Simulation summary

When La3Zn2Al3 (Cmcm) is calculated with r²SCAN, the ε_2^inter(0.5 eV) is 66, the ε_2^inter(0.75 eV) is 46, the ε_2^inter(1 eV) is 38, the ε_2^inter(1.25 eV) is 35, the ε_2^inter(1.5 eV) is 28 and the ε_2^inter(2 eV) is 24.
When Ca2Ni7AlP3 (I-4m2) is calculated with r²SCAN, the compression modulus is 141 GPa.